Computed values

- pristine CoSi₂(111) terminated by a complete Si–Co–Si triple layer, W atom (in Cl2OW; bonded to O and 2 Cl, and to 3 Si and 3 Co of the surface) of reacted WOCl4 (split into Cl2OW (on Co and Si), Cl (on Si) and Cl (on Co and Si)), θ = 0.91 nm⁻²: r2SCAN+rVV10 (remark: other products may be lower) W–O bond length 2.01 Å, W-Cl bond length (min) 2.30 Å, d_max(W–Cl) 2.62 Å, shortest W(adsorbate)–Si(surface) bond length 2.44 Å, maximum bond length r_max(W–Si_surf) 2.49 Å, shortest W(adsorbate)–Co(surface) bond length 2.58 Å